Simulation summary

PBEsol run on ZrTaNb [I4mm], on the lattice of TiTaNb finished: intrinsic resistivity at 300 K = 39.8 μΩ·cm
PET-OMAD-S (machine-learned potential) run on RuCo2Al3 [P4/mmm] finished: volume per atom = 11.9 A^3/atom
DD-RSH-CAM run on ZnRb4Sb2 [R-3m] finished: calculated direct gap Eg,dir = 1.840 eV
HSE06 run on In3NAs2 [P3m1], -1% biaxial strain in the (10-10) plane finished: density of states within about 0.2 eV of the Fermi energy = 0.074 states/eV per atom, E_strained − E_unstrained = 1.625 meV per atom, mean in-plane stress σ∥ (positive = tensile) = -1.129 GPa
HSE06 run on Al4BP5 [R3m] finished: me* = 0.23 m₀
PBEsol run on HgP2 [Pna21], +1.5% uniaxial strain along [001], other dimensions held finished: lowest ω_opt(Γ) (< 0 if imaginary) = 41.51 cm⁻¹
MS1 run on LaGeN2F [Cmcm] finished: calculated VBM–CBM gap = 1.84 eV
PBEsol run on In4BSb5 [Imm2] finished: ΔEf = 0.12 eV atom⁻¹
r²SCAN run on ThSi2-type YSi2 [I41/amd], -1.5% uniaxial strain along [100] finished: calculated VBM–CBM gap = 0.00 eV [experimental value: unstrained YSi2 (phase not stated): band gap = 0 eV (metallic, no gap)]
LAK run on AlAuPd4 [P-1] finished: density of states within about 0.4 eV of the Fermi energy = 0.500 states/eV per atom
N12 run on Sn2AuNi3 [P6/mmm], on the lattice of Ni3InSn2 finished: net magnetic moment μ = 0.00 μB per atom
MACE-MPA-0 (machine-learned potential) run on Al2InAg3Se6 [I-4] finished: C44 = 19.28 GPa, Hill-averaged Poisson ratio = 0.360, polycrystalline longitudinal elastic wave velocity vl = 3.631 km/s, transverse elastic wave velocity in the polycrystal = 1.698 km/s, ΘD (elastic) = 190.7 K
HSE06 run on HfIn2MgO6 [R3], -1.5% uniaxial strain along [11-20] finished: average lateral strain = 0.511 %
mBEEF run on BiY2O2 [I4/mmm], +1.5% uniaxial strain along [100] finished: density of states within about 0.2 eV of the Fermi energy = 0.116 states/eV per atom, longitudinal stress in uniaxial tension (+) or compression (−) = 1.063 GPa
PBEsol run on PbFI [P4/nmm] finished: calculated VBM–CBM gap = 1.85 eV
r²SCAN run on Ni5Mn [Cmmm] finished: largest Mn–ligand distance in the first coordination shell = 2.519 Å